When 1T-HfSe2 (P-3m1) (-0.8% uniaxial strain along [11-20]) is calculated with HSE06+D3(BJ), the lowest optical phonon at the zone centre (negative if imaginary) is 111.0 cm⁻¹.

We ran DFT (r2SCAN) on SrMgZnN2 (I4mm) and found that its lowest optical phonon at the zone centre (negative if imaginary) is -201.3 cm⁻¹.

We ran HSE06+D3 on SbNS2Cl6 (Immm) and found that its lowest optical phonon at the zone centre (negative if imaginary) is 12.29 cm⁻¹.

When YTlSSe (P-6m2) (-3.6% axial strain along [0001] at fixed cross-section) is calculated with LC-ωPBE, the lowest optical phonon at the zone centre (negative if imaginary) is 38.98 cm⁻¹.

We ran DFT-PBEsol on MgMoRh2 (P4/mmm) and found that its lowest optical phonon at the zone centre (negative if imaginary) is 136.2 cm⁻¹.

When Ti4InC2Se (P-6m2) is calculated with DFT-PBEsol, the lowest optical phonon at the zone centre (negative if imaginary) is 77.37 cm⁻¹, the resistivity from phonons at 300 K (in the basal plane) is 13.09 μΩ cm, the resistivity from phonons at 300 K (along c) is 32.08 μΩ cm, the electron-phonon coupling constant λ is 0.132 and the electrons' mean free path at 300 K is 15.42 nm.

When Cu2SiSe3 (Cc) is calculated with hybrid DFT (HSE06), the lowest optical phonon at the zone centre (negative if imaginary) is 51.09 cm⁻¹.

We ran SevenNet-l3i5 (machine-learned potential) on YScTi (I4mm) and found that its lowest optical phonon at the zone centre (negative if imaginary) is 104.8 cm⁻¹.

When LuWO4 (P2/c) (ε_biax = +1.6% in the (010) plane) is calculated with DFT-PBEsol, the lowest optical phonon at the zone centre (negative if imaginary) is 77.52 cm⁻¹.

We ran DFT (r2SCAN) on VSe (vanadium monoselenide) (P6_3/mmc) (ε_biax = -1.6% in the (0001) plane) (remark: not the ground state) and found that its lowest optical phonon at the zone centre (negative if imaginary) is 156.5 cm⁻¹.

We ran PET-OMat-S (machine-learned potential) on Na2LiAs9 (C2/m) and found that its lowest optical phonon at the zone centre (negative if imaginary) is -64.20 cm⁻¹.

We ran HSE06+D3 on Mo2SSe2Te (Pm) and found that its lowest optical phonon at the zone centre (negative if imaginary) is 108.7 cm⁻¹.